Computed values

LDA predicts that the (100) surface of rutile WO2 in P42/mnm (9.9 Å film) has a surface energy of 2.18 J/m2. LDA gives the (100) surface of Ag2NiSn in P4/nmm (8.4 Å film) (remark: doubtful: it includes the strain energy of another functional's geometry) a surface energy of 1.24 J/m2. RPBE predicts that the (110) facet of tetragonal Au4Cr in I4/m (13.8 Å film) has a surface energy of 1.09 J/m2. r²SCAN predicts that the (11-20) facet of wurtzite mercury selenide (10.9 Å film) (remark: doubtful: it includes the strain energy of another functional's geometry) has a surface energy of 0.15 J/m2. GGA-PBEsol predicts that the (100) facet of monoclinic aluminum niobate in C2/m (11.6 Å film) has a surface energy of 1.44 J/m2. GGA-PBEsol gives the (001) facet of orthorhombic Al2SiO5 in Cmcm (4.5 Å film) a surface energy of 1.92 J/m2. r²SCAN+D3(BJ) predicts that the (11-20) facet of rhombohedral ordered Cd0.5Hg0.5Se0.25Te0.75 in R3m (6.9 Å film) (remark: doubtful: it includes the strain energy of another functional's geometry) has a surface energy of 0.33 J/m2. PET-OMat-S (machine-learned potential) predicts that the (001) surface of MnNi2Ge2 in Cmcm (5.0 Å film) has a surface energy of 0.84 J/m2. SevenNet-0 (machine-learned potential) gives the (110) facet of bcc tungsten (11.2 Å film) a surface energy of 3.42 J/m2. As measured, W (Im-3m) has a mean surface energy of 2.8 J/m² (solid-vapor surface). GGA-PBEsol gives the (001) facet of monoclinic ordered W0.4Mo0.6 in C2/m (8.1 Å film) a surface energy of 3.76 J/m2. GGA-PBEsol gives the (100) facet of orthorhombic Co2MoVSi2 in Pmn21 (7.1 Å film) a surface energy of 3.30 J/m2. LDA predicts that the (110) facet of B2 nickel monoaluminide in Pm-3m (4.1 Å film) (remark: doubtful: it includes the strain energy of another functional's geometry) has a surface energy of 2.09 J/m2. PET-OMAD-S (machine-learned potential) predicts that the (010) facet of orthorhombic Cd2SnO4 (cadmium stannate) in Pbam (5.0 Å film) has a surface energy of 0.93 J/m2. GGA-PBE predicts that the (110) surface of rock-salt LaSe in Fm-3m (4.3 Å film) (remark: doubtful: it includes the strain energy of another functional's geometry) has a surface energy of 0.92 J/m2. LDA predicts that the (11-20) facet of wurtzite cadmium selenide (4.3 Å film) (remark: doubtful: it includes the strain energy of another functional's geometry) has a surface energy of 0.36 J/m2. PET-OMat-S (machine-learned potential) predicts that the (110) surface of IrRhAl2 in P4/mmm (4.2 Å film) has a surface energy of 1.94 J/m2. revTPSS predicts that the (010) facet of orthorhombic ordered Mg0.25Cd0.25Zn0.5O in Amm2 (8.0 Å film) (remark: doubtful: it includes the strain energy of another functional's geometry) has a surface energy of 2.07 J/m2. r²SCAN gives the (10-10) facet of trigonal CdZn2Hg3S3Se3 in P31m (12.4 Å film) a surface energy of 0.26 J/m2. PW91 predicts that the (001) facet of orthorhombic PtZrSi in Pnma (7.5 Å film) (remark: doubtful: it includes the strain energy of another functional's geometry) has a surface energy of 2.17 J/m2. GGA-PBE predicts that the (111) surface of L12 TiZn3 in Pm-3m (6.7 Å film) (remark: doubtful: it includes the strain energy of another functional's geometry) has a surface energy of 1.42 J/m2. GGA-PBEsol predicts that the (100) facet of orthorhombic BAl2As2Sb in Imm2 (5.8 Å film) has a surface energy of 0.87 J/m2. GGA-PBEsol predicts that the (110) facet of cubic CaCl2 (calcium chloride) in Fm-3m (9.4 Å film) has a surface energy of 0.27 J/m2. r²SCAN gives the (100) facet of matlockite-type lanthanum oxychloride (10.3 Å film) a surface energy of 0.78 J/m2. PBE+D3(BJ) predicts that the (100) facet of orthorhombic MgLi2 in Cmcm (4.9 Å film) (remark: doubtful: it includes the strain energy of another functional's geometry) has a surface energy of 0.69 J/m2. GGA-PBEsol predicts that the (010) facet of monoclinic ordered Ta0.5Nb0.5Al3 in C2/m (3.8 Å film) has a surface energy of 2.19 J/m2. rev-vdW-DF2 predicts that the (10-10) facet of hexagonal Pd2Ge in P-62m (17.3 Å film) (remark: doubtful: it includes the strain energy of another functional's geometry) has a surface energy of 1.50 J/m2. r²SCAN predicts that the (11-20) facet of trigonal In2Cu2AuNi in P3m1 (4.4 Å film) (remark: doubtful: it includes the strain energy of another functional's geometry) has a surface energy of 0.88 J/m2. GGA-PBE gives the (100) facet of orthorhombic NiPdGe2 in Pmn21 (5.3 Å film) a surface energy of 1.11 J/m2. rSCAN gives the (111) facet of fcc copper (6.3 Å film) a surface energy of 1.59 J/m2. When Cu (Fm-3m) is measured, the mean surface energy is 1.67 J/m² (near melting point). CHGNet 0.3.0 (machine-learned potential) predicts that the (001) facet of rutile-type ruthenium dioxide (9.3 Å film) has a surface energy of 1.15 J/m2. PBE+D3(BJ) predicts that the (100) facet of tetragonal ordered AlP0.8As0.2 in I-4 (13.1 Å film) (remark: doubtful: it includes the strain energy of another functional's geometry) has a surface energy of 1.72 J/m2. LDA gives the (100) facet of tetragonal Al3PAs2 in I-4m2 (5.9 Å film) a surface energy of 1.01 J/m2.